a Pca2_1 Hf0.5Zr0.5O2 (001) slab in vacuum (6 cation layers) (polar axis c, Hf and Zr in alternate planes, 1×2 cell, with 2 × (OH⁻ added on the positive face and H⁺ added on the negative face), doped with 2 Nd for Hf and 1 O vacancy per 53 Å² cell, dopants in the outermost cation layer at the polarization's negative face) was studied in r²SCAN on r²SCAN+rVV10 geometries (remark: not checked against measurements; sensitive to the arrangement of H), where its change in the vacuum level difference across the slab relative to the undoped slab (positively polarised face minus negatively polarised face) equals 0.39 eV.
a Pca2_1 Hf0.5Zr0.5O2 (001) slab in vacuum (6 cation layers) (polar axis c, Hf and Zr in alternate planes, 1×2 cell, with 2 × (OH⁻ added on the positive face and H⁺ added on the negative face), doped with 2 Sm for Hf and 1 O vacancy per 53 Å² cell, dopants in the outermost cation layer at the polarization's negative face) was studied in r²SCAN+rVV10 (remark: not checked against measurements; includes a lasting rearrangement of the host; sensitive to the arrangement of H), where its change in the vacuum level difference across the slab relative to the undoped slab (positively polarised face minus negatively polarised face) equals -0.73 eV.
a Pca2_1 Hf0.5Zr0.5O2 (100) slab in vacuum (6 cation layers) (polar axis c, Hf and Zr in alternate planes, 1×2 cell, bare, doped with 1 Mg for Hf and 1 O vacancy per 51 Å² cell, dopants in the middle layers) was studied in PBEsol on r²SCAN+rVV10 geometries (remark: not checked against measurements; the doped film is only metastable; includes a rearrangement of a face; its sign can depend on which middle layer the dopants took), where its ΔE_vac(doped) − ΔE_vac(undoped), both taken as the originally higher-E_vac face minus the originally lower one equals -0.23 eV.
a Pca2_1 Hf0.5Zr0.5O2 (100) slab in vacuum (6 cation layers) (polar axis c, Hf and Zr in alternate planes, 1×2 cell, bare, doped with 1 Ce for Hf per 51 Å² cell, dopants in the middle layers) was studied in LDA on r²SCAN+rVV10 geometries (remark: not checked against measurements; its sign can depend on which middle layer the dopants took), where its ΔE_vac(doped) − ΔE_vac(undoped), both taken as the originally higher-E_vac face minus the originally lower one equals 0.04 eV.
a Pca2_1 Hf0.5Zr0.5O2 (100) slab in vacuum (6 cation layers) (polar axis c, Hf and Zr in alternate planes, 1×2 cell, bare, doped with 2 Ga for Hf and 1 O vacancy per 51 Å² cell, dopants in the middle layers) was studied in r²SCAN on r²SCAN+rVV10 geometries (remark: not checked against measurements; the doped film is only metastable; its sign can depend on which middle layer the dopants took), where its ΔE_vac(doped) − ΔE_vac(undoped), both taken as the originally higher-E_vac face minus the originally lower one equals 0.67 eV.
Within LDA on r²SCAN+rVV10 geometries, a t-HfO2 (101) slab in vacuum (P42/nmc, 6 cation layers) (indexed on a 3.6 × 3.6 × 5.2 Å cell, with 2 H2O taken up on each face, doped with 2 N for O and 1 O vacancy per 45 Å² cell, dopants in the middle layers) (remark: not checked against measurements; sensitive to the arrangement of H; its sign can depend on which middle layer the dopants took) is found to have a ΔE_vac(doped) − ΔE_vac(undoped), both taken as the originally higher-E_vac face minus the originally lower one of 0.44 eV.
Within LDA on r²SCAN+rVV10 geometries, a free-standing (001) film of 6 cation layers cut from polar orthorhombic (Pca21) Hf0.5Zr0.5O2 (polar axis c, Hf and Zr in alternate planes, 1×2 cell, with 2 × (OH⁻ added on the positive face and H⁺ added on the negative face), doped with 1 N for O and 1 F for O per 53 Å² cell, dopants in the outermost cation layer at the polarization's positive face) (remark: not checked against measurements; includes a lasting rearrangement of the host; sensitive to the arrangement of H) is found to have a change in the vacuum level difference across the slab relative to the undoped slab (positively polarised face minus negatively polarised face) of -0.52 eV.
a vacuum-separated ZrO2 (-111) slab containing 6 cation layers and constructed from the monoclinic structure (space group P21/c) (with 2 H2O taken up on each face, doped with 2 Gd for Zr and 1 O vacancy per 44 Å² cell, dopants in the outermost cation layer) was studied in PBEsol on r²SCAN+rVV10 geometries (remark: not checked against measurements; sensitive to the arrangement of H), where its change in the vacuum level difference across the slab relative to the undoped slab (surface closer to the dopants minus surface farther away) equals -1.43 eV.
Within PBEsol on r²SCAN+rVV10 geometries, a Pca2_1 ZrO2 (111) slab in vacuum (6 cation layers) (polar axis c, 1×2 cell, with 2 × (OH⁻ added on the positive face and H⁺ added on the negative face), doped with 2 Y for Zr and 1 O vacancy per 92 Å² cell, dopants in the outermost cation layer at the polarization's positive face) (remark: not checked against measurements; sensitive to the arrangement of H) is found to have a change in the vacuum level difference across the slab relative to the undoped slab (positively polarised face minus negatively polarised face) of 0.01 eV.
a free-standing (001) film of 6 cation layers cut from polar orthorhombic (Pca21) ZrO2 (polar axis c, 1×2 cell, with 2 × (OH⁻ added on the positive face and H⁺ added on the negative face), doped with 1 Ce for Zr per 53 Å² cell, dopants in the outermost cation layer at the polarization's negative face) was studied in LDA on r²SCAN+rVV10 geometries (remark: not checked against measurements; sensitive to the arrangement of H), where its change in the vacuum level difference across the slab relative to the undoped slab (positively polarised face minus negatively polarised face) equals -0.57 eV.
Within PBEsol on r²SCAN+rVV10 geometries, a free-standing (0001) film of 7 cation layers cut from wurtzite (P63mc) ZnO (2×2 cell, with 2 × (OH⁻ added on the positive face and H⁺ added on the negative face), doped with 1 In for Zn and 1 N for O per 36 Å² cell, dopants in the outermost cation layer at the polarization's positive face) (remark: not checked against measurements; sensitive to the arrangement of H) is found to have a change in the vacuum level difference across the slab relative to the undoped slab (positively polarised face minus negatively polarised face) of 1.24 eV.
a Pca2_1 Hf0.5Zr0.5O2 (001) slab in vacuum (6 cation layers) (polar axis c, Hf and Zr in alternate planes, 1×2 cell, with 2 × (OH⁻ added on the positive face and H⁺ added on the negative face), doped with 2 In for Hf and 1 O vacancy per 53 Å² cell, dopants in the outermost cation layer at the polarization's positive face) was studied in PBEsol on r²SCAN+rVV10 geometries (remark: not checked against measurements; includes a lasting rearrangement of the host; sensitive to the arrangement of H), where its change in the vacuum level difference across the slab relative to the undoped slab (positively polarised face minus negatively polarised face) equals 0.67 eV.
Within r²SCAN on r²SCAN+rVV10 geometries, a vacuum-separated HfO2 (-111) slab containing 6 cation layers and constructed from the monoclinic structure (space group P21/c) (with 2 H2O taken up on each face, doped with 1 Ti for Hf per 44 Å² cell, dopants in the second cation layer) (remark: not checked against measurements; sensitive to the arrangement of H) is found to have a change in the vacuum level difference across the slab relative to the undoped slab (surface closer to the dopants minus surface farther away) of 0.21 eV.